DFT results

Q: What does DFT (r2SCAN) give for As substituting for Sb (site 2 of 3) in Y6Sb5Se in C2/m (1 in 15)?
A: The density of states within about 0.4 eV of the Fermi energy is 0.209 states/eV per atom.

Q: What does optB88-vdW give for a titanium atom occupying an yttrium lattice site (next to 3 Ca, 12 Mg and 1 Y) in CaMg8Y3 in P3m1, trigonal (1 out of 9) (remark: doubtful: the run may have ended in a false, metastable or unconverged electronic or spin state)?
A: The density of states within about 0.4 eV of the Fermi energy is 1.078 states/eV per atom, the total spin magnetic moment of the cell is 0.066 μB and the largest single-site spin moment (m_max) is 0.211 μB.